With r²SCAN+rVV10, we obtain for a 6-atom In cluster on α-cristobalite SiO2(101) with 2.4 OSiMe3 and 2.4 OH per nm² (lowest form found, unreacted with the surface) (remark: this method missed its lab check; an atom lies within the surface; may include a change of the surface itself; includes the cost of raising sunken adatoms to the surface; rests on an intact structure that is metastable against reacting with the surface) a reaction energy for cluster(N) → cluster(N−1) + isolated adatom, all adsorbed of 1.67 eV.